DFT results

Task: estimate the ωB97M-V/SMD//B3LYP-D4 result for the first transition state in the aqueous cleavage of the Si-Si bond of SiHF-Si on an edge of a ten-atom cage cut from silicon and capped with H, as on a (100) face (a cluster model of silicon) by water (helped by NH3) (3 further explicit waters, etchant at 1 mol/L, associative path; at this point: Si-O forms and H transfer).
Answer: Wiberg bond index of the Si–Si bond to the leaving group 0.94, q_IAO(central Si) 0.78 e, partial charge on the leaving silicon from intrinsic atomic orbital analysis 0.01 e and Wiberg bond index (WBI) for the incipient Si–O bond 0.38

Task: estimate the ωB97M-V/SMD//B3LYP-D4 result for the first intermediate in the aqueous cleavage of the Si-Si bond of SiH(SiH3)2-SiH3 (a cluster model of silicon) by OH⁻ (6 further explicit waters, etchant at 1 mol/L, associative path; at this point: adduct).
Answer: Wiberg bond index of the Si–Si bond to the leaving group 0.69, q_IAO(central Si) 0.39 e, partial charge on the leaving silicon from intrinsic atomic orbital analysis 0.11 e and Wiberg bond index of the newly formed Si–O bond 0.39

Task: estimate the ωB97M-V/SMD//B3LYP-D4 result for the second intermediate in the aqueous cleavage of the Si-Si bond of SiF3-SiH2SiH3 (a cluster model of silicon) by OH⁻ (3 further explicit waters, etchant at 1 mol/L, associative path; at this point: adduct).
Answer: Wiberg bond index of the Si–Si bond to the leaving group 0.86, q_IAO(central Si) 1.67 e, partial charge on the leaving silicon from intrinsic atomic orbital analysis 0.08 e and Wiberg bond index of the newly formed Si–O bond 0.70

Q: What does ωB97M-V/SMD//B3LYP-D4 give for the first intermediate in the aqueous cleavage of the Si-Si bond of SiH(OH)2-SiH3 (a cluster model of silicon) by HF with H3O⁺ (3 further explicit waters, etchant at 1 mol/L, its parts already together, associative path; at this point: adduct)?
A: The Wiberg bond index of the Si–Si bond to the leaving group is 0.90, the q_IAO(central Si) is 1.30 e, the partial charge on the leaving silicon from intrinsic atomic orbital analysis is 0.29 e and the Wiberg bond index of the newly formed Si–F bond is 0.41.

Q: What does ωB97M-V/SMD//B3LYP-D4 give for the first transition structure for aqueous F⁻ scission of the Si-Si bond of the silicon cluster model Si(SiH3)(OH)2-SiH3 (4 further explicit waters, etchant at 1 mol/L, associative path; at this point: Si-F forms)?
A: The Wiberg bond index of the Si–Si bond to the leaving group is 0.91, the q_IAO(central Si) is 1.08 e, the partial charge on the leaving silicon from intrinsic atomic orbital analysis is 0.31 e and the Wiberg bond index (WBI) for the incipient Si–F bond is 0.12.

Q: What does ωB97M-V/SMD//B3LYP-D4 give for the intermediate in the aqueous oxidation of the Si-Si bond of SiH(OSiH3)(SiH3)-SiH3 (a cluster model of silicon's native oxide) by H2SO5 (3 further explicit waters, etchant at 1 mol/L, its parts already together, multistep oxidation; at this point: adduct)?
A: The Wiberg bond index of the Si–Si bond to the leaving group is 0.92, the q_IAO(central Si) is 0.71 e and the partial charge on the leaving silicon from intrinsic atomic orbital analysis is 0.37 e.

Q: What does ωB97M-V/SMD//B3LYP-D4 give for the second transition state in the aqueous cleavage of the Si-Si bond of SiH2(NH2)-SiH3 (a cluster model of silicon-rich nitride) by OH⁻ (3 further explicit waters, etchant at 1 mol/L, associative path; at this point: Si-Si breaks)?
A: The Wiberg bond index of the Si–Si bond to the leaving group is 0.25, the q_IAO(central Si) is 1.24 e and the partial charge on the leaving silicon from intrinsic atomic orbital analysis is -0.26 e.

Task: estimate the ωB97M-V/SMD//B3LYP-D4 result for the second intermediate in the aqueous cleavage of the Si-Si bond of SiF3-SiH2PH2 (a cluster model of phosphorus-doped silicon) by F⁻ (3 further explicit waters, etchant at 1 mol/L, associative path; at this point: adduct).
Answer: Wiberg bond index of the Si–Si bond to the leaving group 0.81, q_IAO(central Si) 1.70 e, partial charge on the leaving silicon from intrinsic atomic orbital analysis 0.21 e and Wiberg bond index of the newly formed Si–O bond 0.34

Q: What does ωB97M-V/SMD//B3LYP-D4 give for the first transition state in the aqueous cleavage of the Si-Si bond of Si(OH)3-Si(SiH3)(GeH3)2 (a cluster model of SiGe) by water (3 further explicit waters, in pure water, associative path; at this point: Si-O forms)?
A: The Wiberg bond index of the Si–Si bond to the leaving group is 0.87, the q_IAO(central Si) is 1.56 e, the partial charge on the leaving silicon from intrinsic atomic orbital analysis is -0.17 e and the Wiberg bond index (WBI) for the incipient Si–O bond is 0.21.

Task: estimate the ωB97M-V/SMD//B3LYP-D4 result for the first intermediate in the aqueous cleavage of the Si-Si bond of SiF3-Si(GeH3)3 (a cluster model of SiGe) by OH⁻ (3 further explicit waters, etchant at 1 mol/L, associative path; at this point: adduct).
Answer: Wiberg bond index of the Si–Si bond to the leaving group 0.83, q_IAO(central Si) 1.69 e, partial charge on the leaving silicon from intrinsic atomic orbital analysis -0.15 e and Wiberg bond index of the newly formed Si–O bond 0.70

Q: What does ωB97M-V/SMD//B3LYP-D4 give for the first-formed intermediate of Si-Si bond scission in Si(OH)3-Si(SiH3)3 (cluster model of silicon) by F⁻ in aqueous solution (3 further explicit waters, etchant at 1 mol/L, associative path; at this point: adduct)?
A: The Wiberg bond index of the Si–Si bond to the leaving group is 0.81, the q_IAO(central Si) is 1.61 e, the partial charge on the leaving silicon from intrinsic atomic orbital analysis is -0.28 e and the Wiberg bond index of the newly formed Si–F bond is 0.44.

Task: estimate the ωB97M-V/SMD//B3LYP-D4 result for the first TS in OH⁻-mediated Si-Si bond cleavage of the silicon cluster SiH(SiH3)2-SiH3 in water (1 further explicit water, etchant at 1 mol/L, associative path; at this point: Si-O forms).
Answer: Wiberg bond index of the Si–Si bond to the leaving group 0.98, q_IAO(central Si) 0.14 e, partial charge on the leaving silicon from intrinsic atomic orbital analysis 0.40 e and Wiberg bond index (WBI) for the incipient Si–O bond 0.17